Computed values

amorphous indium gallium zinc oxide with an atomic ratio of In:Ga:Zn = 1:2:1, In atom (neighbours O at 2.13, 2.15, 2.16, 2.19, 2.20 and 2.26 Å; nearest metal Zn at 2.90 Å; 5.13 Å from the defect) at an O vacancy with one H 3.8 Å away (charge 0; as H on metal; the missing O was bonded to 1 In and 2 Ga; the metals nearest to the vacant site are In at 1.5 Å, Ga at 1.8 Å, Zn at 2.3 Å, Ga at 2.8 Å and Zn at 3.7 Å); HSE06 on r²SCAN geometries (remark: a learned potential made the glass; this form is never the stable one in HSE06); l = 0 component of the spin population in the atom's PAW augmentation sphere 0.001 electrons; p-orbital spin population in the atom's PAW sphere 0.001 electrons; d spin density integrated over the atom's PAW sphere 0.001 electrons
a-InGaZnO4 model prepared by cooling at 270 K/ps, Zn atom (neighbours O at 1.86, 1.95 and 2.10 Å; H at 1.69 Å; nearest metal Zn at 2.70 Å; 1.69 Å from the defect) at an O vacancy holding one H (charge 0; as H on metal; the missing O was bonded to 1 In and 3 Zn; nearest metals Zn at 1.9 Å, Zn at 2.1 Å, Zn at 2.3 Å, In at 2.5 Å and Ga at 3.7 Å); DFT (r2SCAN) (remark: a learned potential made the glass; the structure isn't a minimum in HSE06; this form is never the stable one in HSE06); l = 0 component of the spin population in the atom's PAW augmentation sphere 0.003 electrons; p-orbital spin population in the atom's PAW sphere 0.005 electrons; d spin density integrated over the atom's PAW sphere 0.002 electrons
amorphous indium gallium zinc oxide with an atomic ratio of In:Ga:Zn = 1:1:2, In atom (neighbours O at 2.06, 2.09, 2.11, 2.17 and 2.19 Å; nearest metal Ga at 3.17 Å; 4.07 Å from the defect) at an O vacancy with one H 4.0 Å away (charge 0; as H on metal; the missing O was bonded to 2 In and 2 Zn; the metals nearest to the vacant site are Ga at 1.8 Å, In at 2.0 Å, Zn at 2.1 Å, Zn at 2.8 Å and Zn at 3.3 Å); DFT (r2SCAN) (remark: a learned potential made the glass; this form is never the stable one in HSE06); l = 0 component of the spin population in the atom's PAW augmentation sphere 0.002 electrons; p-orbital spin population in the atom's PAW sphere 0.001 electrons; d spin density integrated over the atom's PAW sphere 0.000 electrons
amorphous indium gallium oxide with an atomic In:Ga ratio of 1:2, O atom (neighbours Ga at 1.86 Å (which has 3 O), Ga at 1.86 Å (5 O), In at 2.17 Å (5 O); 2.96 Å from the defect) at an O vacancy with one H 2.5 Å away (charge 0; as H on metal; the missing O was bonded to 1 In and 3 Ga; the metals nearest to the vacant site are Ga at 1.8 Å, Ga at 2.0 Å, Ga at 2.3 Å, In at 2.6 Å and Ga at 3.2 Å); DFT (r2SCAN) (remark: a learned potential made the glass; this form is never the stable one in HSE06); l = 0 component of the spin population in the atom's PAW augmentation sphere 0.005 electrons; p-orbital spin population in the atom's PAW sphere 0.033 electrons